Compound & Space group & Case & Theory & Remark & Result \\
\hline
rhombohedral ZnIrF6 & R-3 & - & PBEsol & - & average DOS within approximately ±0.4 eV of the Fermi level 0.618 states/eV per atom; spin polarization around the Fermi energy -59.11 %; largest local magnetic moment (spin contribution) 0.547 Bohr magnetons \\
trigonal Ti6GaSn2 & P31m & neutral H interstitial (H_i), simulation box of 27 atoms & rev-vdW-DF2 & - & average DOS within approximately ±0.4 eV of the Fermi level 0.893 states/eV per atom \\
orthorhombic ordered Ga0.5Al0.5Sb & C222 & - & HSE06 & - & average DOS within approximately ±0.4 eV of the Fermi level 0.308 states/eV per atom \\
CoPt3 & I4/mmm & Ir substituting for Co, 1 in 8 & vdW-DF2 & - & average DOS within approximately ±0.4 eV of the Fermi level 1.328 states/eV per atom; spin polarization around the Fermi energy -19.39 %; net spin magnetization integrated over the cell 18.68 Bohr magnetons; largest local magnetic moment (spin contribution) 1.811 Bohr magnetons \\
tetragonal MgLa2Al7 & P-4m2 & - & HSE12s & - & average DOS within approximately ±0.4 eV of the Fermi level 0.399 states/eV per atom \\
tetragonal K2TiFeO6 & P4mm & Pb-for-Ti substitution (Pb_Ti), 1 out of 4 & r2SCAN+rVV10 & - & average DOS within approximately ±0.4 eV of the Fermi level 0.140 states/eV per atom; spin polarization around the Fermi energy 20.44 %; net spin magnetization integrated over the cell 9.363 Bohr magnetons; largest local magnetic moment (spin contribution) 2.139 Bohr magnetons \\
trigonal TiNbCSn & P-3m1 & neutral Ti antisite on the Nb site (Ti_Nb), simulation box of 32 atoms & OFR2 & - & average DOS within approximately ±0.4 eV of the Fermi level 0.511 states/eV per atom \\
HfZr3Se4Te4 & Cm & Sb substituting for Te (site 4 of 4), 12.5% Sb & rMS-RPBEl & - & average DOS within approximately ±0.4 eV of the Fermi level 0.263 states/eV per atom \\
orthorhombic FePt2Ni5 & Cmmm & neutral Ni vacancy defect (Vac_Ni) (site 2 of 3), simulation box of 32 atoms & PBEsol & - & average DOS within approximately ±0.4 eV of the Fermi level 1.281 states/eV per atom; spin polarization around the Fermi energy -38.59 %; net spin magnetization integrated over the cell 25.87 Bohr magnetons; largest local magnetic moment (spin contribution) 2.966 Bohr magnetons \\
tetragonal Pd4NiCu3 & P4/mmm & neutral Cu antisite on the Pd site (Cu_Pd), simulation box of 32 atoms & r2SCAN+rVV10 & - & average DOS within approximately ±0.4 eV of the Fermi level 0.545 states/eV per atom; spin polarization around the Fermi energy -34.51 %; net spin magnetization integrated over the cell 5.96 Bohr magnetons; largest local magnetic moment (spin contribution) 1.168 Bohr magnetons \\
Pd3CuZn & Cmcm & - & r2SCAN & - & average DOS within approximately ±0.4 eV of the Fermi level 0.471 states/eV per atom \\
tetragonal WRu3CoSi5 & P4mm & Fe-for-Ru substitution (Fe_Ru) (next to 1 Co, 4 Ru, 8 Si and 1 W), 1 out of 12 & r2SCAN+SOC & - & average DOS within approximately ±0.4 eV of the Fermi level 0.446 states/eV per atom \\
tetragonal ordered W0.5Mo0.5Si & P4mm & neutral W antisite on the Si site (W_Si) (next to 2 Mo, 8 Si and 4 W), simulation box of 32 atoms & HSE06 & - & average DOS within approximately ±0.4 eV of the Fermi level 0.306 states/eV per atom \\
rhombohedral TiW & R3 & - & PBEsol & - & average DOS within approximately ±0.4 eV of the Fermi level 1.070 states/eV per atom \\
tetragonal Fe11Co5 & P4/mmm & neutral Fe vacancy defect (Vac_Fe) (site 3 of 4), simulation box of 32 atoms & r2SCAN & - & average DOS within approximately ±0.4 eV of the Fermi level 0.395 states/eV per atom; spin polarization around the Fermi energy -35.07 %; net spin magnetization integrated over the cell 75.6 Bohr magnetons; largest local magnetic moment (spin contribution) 3.034 Bohr magnetons \\
orthorhombic Ti3Rh2NiGaAl2 & Amm2 & neutral Ni antisite on the Ti site (Ni_Ti) (site 2 of 2), simulation box of 27 atoms & r2SCAN+rVV10 & - & average DOS within approximately ±0.4 eV of the Fermi level 0.582 states/eV per atom \\
rhombohedral Ca2PtNi3 & R-3m & Ti-for-Ca substitution (Ti_Ca), 1 out of 8 & PBEsol & - & average DOS within approximately ±0.4 eV of the Fermi level 0.826 states/eV per atom \\
trigonal Al & P31m & neutral single vacancy (Vac_Al) (site 3 of 4), simulation box of 54 atoms & mBEEF & - & average DOS within approximately ±0.4 eV of the Fermi level 0.436 states/eV per atom \\
orthorhombic NbTi3O8 & Pmm2 & N-for-O substitution (N_O) (site 2 of 6), 1 out of 16 & PBEsol & - & average DOS within approximately ±0.4 eV of the Fermi level 0.276 states/eV per atom \\
tetragonal SrPt2GaGe & P4/nmm & - & MS-B86bl & - & average DOS within approximately ±0.4 eV of the Fermi level 0.540 states/eV per atom \\
hexagonal CuZn15 & P-6m2 & Ga-for-Zn substitution (Ga_Zn) (site 1 of 5), 1 out of 45 & BEEF-vdW & doubtful & average DOS within approximately ±0.4 eV of the Fermi level 0.200 states/eV per atom \\
TiW7 & P4/mmm & neutral W vacancy (site 4 of 4), 32-atom cell & PBEsol & - & average DOS within approximately ±0.4 eV of the Fermi level 0.572 states/eV per atom \\
D019 Fe3Ga & P63/mmc & Hg substituting for Ga, 1 in 6 & r2SCAN & - & average DOS within approximately ±0.4 eV of the Fermi level 0.635 states/eV per atom; spin polarization around the Fermi energy -46.60 %; net spin magnetization integrated over the cell 46 Bohr magnetons; largest local magnetic moment (spin contribution) 2.733 Bohr magnetons \\
TiV3C2P2 & P3m1 & - & PBEsol & - & average DOS within approximately ±0.4 eV of the Fermi level 0.386 states/eV per atom \\
Pt5InBi & P4/mmm & - & HISS & - & average DOS within approximately ±0.4 eV of the Fermi level 0.235 states/eV per atom \\
rhombohedral KRuO3 & R-3m & - & PBEsol & - & average DOS within approximately ±0.4 eV of the Fermi level 0.372 states/eV per atom \\
monoclinic Ca3Hf2ZrAs6 & C2/m & neutral Hf vacancy defect (Vac_Hf), simulation box of 36 atoms & r2SCAN & - & average DOS within approximately ±0.4 eV of the Fermi level 0.298 states/eV per atom \\
orthorhombic In7Sn5 & Pmm2 & Al-for-Sn substitution (Al_Sn) (next to 6 In and 6 Sn), 20% Al doping & HSE06 & doubtful & average DOS within approximately ±0.4 eV of the Fermi level 0.405 states/eV per atom \\
Ti2VGe6 & C222 & neutral Ge vacancy (next to 5 Ge, 4 Ti and 1 V), 36-atom cell & r2SCAN & - & average DOS within approximately ±0.4 eV of the Fermi level 0.486 states/eV per atom \\
hexagonal TiNbGaC & P-6m2 & - & r2SCAN & - & average DOS within approximately ±0.4 eV of the Fermi level 0.312 states/eV per atom \\
rhombohedral TaRe3S4Te4 & R3m & As-for-Te substitution (As_Te) (next to 3 Re), 1 out of 16 & BEEF-vdW & - & average DOS within approximately ±0.4 eV of the Fermi level 0.414 states/eV per atom \\
hexagonal CaPtAs & P-6m2 & Sr-for-Ca substitution (Sr_Ca), 12.5% Sr doping & PBEsol & doubtful & average DOS within approximately ±0.4 eV of the Fermi level 0.423 states/eV per atom \\